Simulation summary

Crystal	Symmetry	experiment	Theory	Result
Rb2TeF7	#15	-	r²SCAN shifted to the HSE06 gap	index of refraction at 589 nm for light polarized 6° from the c-axis 1.37; n(589 nm) nearly ⊥ bc 1.49; refractive index nb at 589 nm 1.51
(NH4)2Fe(C2O4)Cl3·2H2O	#11	-	r²SCAN+U+rVV10 shifted to the HSE06 gap	refractive index (589 nm, nearly ⊥ ab plane) 1.59; refractive index nb at 589 nm 1.67; refractive index at 589 nm for light polarized at 3° to a 1.75
NaMnPaSe4	#74	-	r²SCAN+rVV10 shifted to the HSE06 gap	index of refraction for a-polarized light (589 nm) 3.18; refractive index nb at 589 nm 3.39; index of refraction along c at a wavelength of 589 nm 3.17
Tutton salt Rb2Mn(SO4)2·6H2O	-	refractive index 1.4767 (single crystal, at 589.3 nm, least principal value, 298 K, prism method)	r²SCAN+U shifted to the HSE06 gap	n(589 nm) nearly ⊥ bc 1.50; refractive index nb at 589 nm 1.51; index of refraction at 589 nm for light polarized 5° from the c-axis 1.52
(NH4)2SO4	#62	refractive index 1.52 (at 500 nm), refractive index 1.533 (mascagnite)	r²SCAN+rVV10 shifted to the HSE06 gap	index of refraction for a-polarized light (589 nm) 1.55; refractive index nb at 589 nm 1.54; index of refraction along c at a wavelength of 589 nm 1.55
Rb4Pm3TmS8	#166	-	r²SCAN+rVV10 shifted to the HSE06 gap	no(589 nm) 2.31; index of refraction along c at a wavelength of 589 nm 2.18
CsCrP2O2Se5	#1	-	r²SCAN+rVV10 shifted to the HSE06 gap	index of refraction at 589 nm for light polarized 21° from the c-axis 2.45; n (λ = 589 nm, E at 34° to b) 2.83; refractive index at 589 nm for light polarized at 42° to a 3.60
InOsO4	#14	-	r²SCAN shifted to the HSE06 gap	n(589 nm) nearly ⊥ bc 2.89; refractive index nb at 589 nm 3.34; index of refraction at 589 nm for light polarized 6° from the c-axis 3.66
RbThReN4	#11	-	r²SCAN shifted to the HSE06 gap	refractive index at 589 nm normal to the ab plane 2.18; refractive index nb at 589 nm 2.26; index of refraction for a-polarized light (589 nm) 2.56
TbCrO4	#98	-	r²SCAN+U shifted to the HSE06 gap	no(589 nm) 2.43; index of refraction along c at a wavelength of 589 nm 2.61
K4UPu3O12	#71	-	r²SCAN shifted to the HSE06 gap	index of refraction for a-polarized light (589 nm) 2.52; refractive index nb at 589 nm 2.52; index of refraction along c at a wavelength of 589 nm 2.59
C13H18F3NO4	#4	-	r²SCAN+rVV10 shifted to the HSE06 gap	index of refraction at 589 nm for light polarized 16° from the c-axis 1.58; refractive index at 589 nm for light polarized at 28° to a 1.61; refractive index nb at 589 nm 1.64
AgPH2Se4	#1	-	r²SCAN shifted to the HSE06 gap	n (λ = 589 nm, E at 27° to b) 2.47; refractive index at 589 nm for light polarized at 41° to a 2.58; index of refraction at 589 nm for light polarized 57° from the c-axis 2.73
Na2Li2ZrSe4	C2/m	-	r²SCAN shifted to the HSE06 gap	refractive index nb at 589 nm 2.56; index of refraction at 589 nm for light polarized 3° from the c-axis 2.66; n(589 nm) nearly ⊥ bc 2.78
Li2Nb4O11	C2/m	-	r²SCAN+rVV10 shifted to the HSE06 gap	refractive index nb at 589 nm 2.01; index of refraction at 589 nm for light polarized 17° from the c-axis 2.08; refractive index at 589 nm for light polarized at 51° to a 2.13
RbBiCoCl6	#5	-	r²SCAN+U+rVV10 shifted to the HSE06 gap	index of refraction along c at a wavelength of 589 nm 1.81; index of refraction for a-polarized light (589 nm) 1.87; refractive index nb at 589 nm 1.88